First-principles data

the gas-phase reaction WF6 + Si(OH)(CH3)(OSiH3)2 → W(OSi(CH3)(OSiH3)2)F5 + HF, second reactant: a molecular model of a silanol beside a methyl; surface modeled: a low-k organosilicate
functional: PW6B95-D3(BJ)//ωB97X-D3(BJ)
remark: not checked against measurements
ΔH‡(298 K) relative to separated reactants on the singlet surface: 40.2 kJ/mol

gas-phase reaction ZrBr4 + H2S → ZrBr3(SH) + HBr
functional: CCSD(T)//PBE0-D3(BJ)
remark: not checked against measurements; the barrier from the reactants' complex may be much higher
single-step enthalpy barrier at 298 K from separated reactants: 68.2 kJ/mol

the gas-phase reaction GeI4 + HF → GeFI3 + HI
functional: ωB97M(2)//PBE0-D3(BJ)
remark: not checked against measurements; the barrier from the reactants' complex may be much higher
single-step enthalpy barrier at 298 K from separated reactants: 130.2 kJ/mol

gas-phase protolysis Ir(MeCp)(chd) + HI → Ir(chd)I + MeCpH, MeCpH: 1-methylcyclopentadiene, chd: 1,3-cyclohexadiene
functional: r2SCAN-D4//ωB97X-D3(BJ)
remark: the same calculation in ωB97M-V missed its lab check on activation energies; the saddle lies below the separated products
ΔH‡(298 K) relative to separated reactants on the singlet surface: 62.1 kJ/mol

gas-phase reaction TiI4 + CH3OH → Ti(CH3O)I3 + HI
functional: PBE0-D3(BJ)//ωB97X-D3(BJ)
remark: the same calculation in ωB97M-V missed its lab check on activation energies
ΔH‡(298 K) relative to separated reactants on the singlet surface: 17.3 kJ/mol

gas-phase reaction between Al(CH3)2Cl and atomic H yielding Al(CH3)2 and HCl by abstraction
functional: r2SCAN-D4//ωB97X-D3(BJ)
remark: the same calculation in ωB97M-V missed its lab check on activation energies; the saddle lies below the separated products
enthalpic barrier at 298 K from infinitely separated reactants along the doublet reaction path: 53.0 kJ/mol

gas-phase reaction Si2Cl6 → SiCl4 + SiCl2
functional: RPBE//PBE0-D3(BJ)
remark: the same calculation in ωB97M-V missed its lab check on main-group barriers
Eyring activation enthalpy at 298 K (single step): 175.1 kJ/mol

gas-phase reaction BCl2(NHEt) → BHCl2 + HN=CHMe
functional: ωB97M(2)//PBE0-D3(BJ)
remark: not checked against measurements
one-step enthalpy of the transition state relative to the reactants at 298 K: 245.4 kJ/mol